Compound, Symmetry, Method, Result
Cs3RbTeHI, I4mm, DFT-PBEsol, C33 22.59 GPa; C44 4.02 GPa; highest phonon frequency at q = 0 for the cell used in the calculation 627.6 cm-1; mixing energy relative to Cs4TeHI and Rb4TeHI in the I4mm structure 15.83 meV atom⁻¹; Voigt-Reuss-Hill Poisson ratio ν_VRH 0.297; aggregate compressional wave velocity VP 2.112 km s⁻¹
Hf2N2Te, P6_3/mmc, DFT-PBEsol, C33 236.4 GPa; C44 77.24 GPa; Voigt-Reuss-Hill Poisson ratio ν_VRH 0.304; aggregate compressional wave velocity VP 4.797 km s⁻¹; polycrystalline transverse sound velocity 2.547 km s⁻¹; Debye temperature ΘD from the average sound velocity 337.1 K
Sc2HfN3, P-3m1, DFT-PBEsol, C33 457.7 GPa; C44 182.6 GPa; Voigt-Reuss-Hill Poisson ratio ν_VRH 0.193; aggregate compressional wave velocity VP 7.862 km s⁻¹; polycrystalline transverse sound velocity 4.849 km s⁻¹; Debye temperature ΘD from the average sound velocity 711.6 K
B7N4P3, I-4m2, DFT-PBEsol, C33 513.9 GPa; C44 255.0 GPa; Voigt-Reuss-Hill Poisson ratio ν_VRH 0.155; empirically predicted hardness HV 34.52 GPa; aggregate compressional wave velocity VP 13.03 km s⁻¹; polycrystalline transverse sound velocity 8.327 km s⁻¹